First-principles data

Within r2SCAN+rVV10, UAg3Ca2Se6 (C2/m) is found to have an average Bader volume of Ag of 19.8 Å^3, an average Bader volume of Ca of 13.6 Å^3, an average Bader volume of U of 19.7 Å^3 and an average Bader volume of Se of 29.7 Å^3. KZr2Se6 (Immm) was studied in r2SCAN+rVV10, where its hyperbolic window width equals 1.60 eV and its mean interband ε″ (800–2500 nm) equals 0.62. Ag2Po (P21/c) was studied in r2SCAN meta-GGA, where its formation energy equals 0.00 eV per atom. Within r2SCAN meta-GGA, AlY6Se3S2 (C2/m) is found to have a V_zz(Al) of 2.46 ×10²¹ V/m², a η of the EFG at Al of 0.23, an Al quadrupolar coupling magnitude of 8.71 MHz, a highest pure quadrupole resonance frequency of aluminum of 2.59 MHz, a V_zz(S) of 0.59 ×10²¹ V/m² and a η of the EFG at S of 0.42. Within r2SCAN+U+rVV10, CuCeK2Cl8 (P-1) is found to have a barycentre of the filled part of the Cu 3d band referenced to the valence band edge E_v of -3.19 eV, a 3p orbital population per Cl atom (occupied states) of 5.5 and a barycentre of the filled part of the Cl 3p band referenced to the valence band edge E_v of -1.45 eV. Au4PdLa (P-6m2) was studied in r2SCAN meta-GGA, where its D(E_F) with spin-orbit interaction equals 0.43 per eV per atom. PbSn3Te4 (Pm-3m) was studied in r2SCAN+rVV10, where its mean net atomic charge of Pb from Bader analysis equals 0.74 e, its mean net atomic charge of Sn from Bader analysis equals 0.69 e and its mean net atomic charge of Te from Bader analysis equals -0.70 e. Within r2SCAN+U+rVV10, Mn5FeO12 (C2/m) is found to have a 3d orbital population per Mn atom (occupied states) of 4.8, a barycentre of the filled part of the Mn 3d band referenced to the valence band edge E_v of -4.01 eV, a 3d orbital population per Fe atom (occupied states) of 5.8, a barycentre of the filled part of the Fe 3d band referenced to the valence band edge E_v of -3.90 eV, a 2p orbital population per O atom (occupied states) of 4.8 and a barycentre of the filled part of the O 2p band referenced to the valence band edge E_v of -3.06 eV. Cu4Pd3Ti4 (Immm) was studied in r2SCAN meta-GGA (remark: metallic, and in good metals electrons carry most of the heat), where its B/G ratio equals 3.41, its longitudinal speed of sound equals 5.22 km s⁻¹, its shear-wave speed c_s equals 2.40 km s⁻¹, its Debye-averaged speed of sound equals 2.70 km s⁻¹, its Debye temp. equals 332 K and its minimal lattice thermal conductivity (k_min) equals 0.95 W m⁻¹ K⁻¹. Y2Si3 (Imm2) was studied in r2SCAN meta-GGA, where its maximum ρλ over the transport axes equals 64.3 ×10⁻¹⁶ Ω m². NpCa2K2O6 (C2/m) was studied in r2SCAN+U, where its magnitude of the Np spin magnetic moment with spin-orbit coupling equals 0.98 μB and its net μ_spin (SOC) equals 0.95 μB per formula unit. NaK2OCl (Amm2) was studied in HSE06 hybrid DFT, where its calculated minimum vertical gap between the valence and conduction bands equals 2.73 eV and its calculated E_g (with SOC) equals 2.73 eV. Sc2MnRb2Se6 (C2/m) was studied in r2SCAN+rVV10, where its nearest-neighbour Mn–Se distance equals 2.53 Å, its nearest-neighbour Sc–Se distance equals 2.70 Å and its nearest-neighbour Rb–Se distance equals 3.36 Å. Y5Ru4In (P4/mmm) was studied in r2SCAN meta-GGA, where its mean atomic volume equals 21.0 Å^3/atom. ZnCsPS4 (P21/m) was studied in r2SCAN+rVV10, where its effective mass of electrons equals 1.70 mₑ. Tl2SeBr2Cl4 (I4/m) was studied in r2SCAN+rVV10, where its mean net atomic charge of Tl from Bader analysis equals 0.78 e, its mean net atomic charge of Se from Bader analysis equals 1.14 e, its mean net atomic charge of Br from Bader analysis equals -0.37 e and its mean net atomic charge of Cl from Bader analysis equals -0.49 e.